Simulation summary

According to PBEsol, Nb2Mn2O7 [C2/m, no. 12] (remark: not the ground state) has a mean electron mass of 1.47 m_e.

According to r2SCAN+rVV10, BiSbTe2Se [R3m, no. 160] has a mean electron mass of 0.13 m_e.

At the PBE+D3(BJ) level, AgBi2S3Br [P21/m] shows a mean electron mass of 0.30 m_e.

At the revPBE level, Ta2LiNaO6 [R3, no. 146] shows a mean electron mass of 0.89 m_e.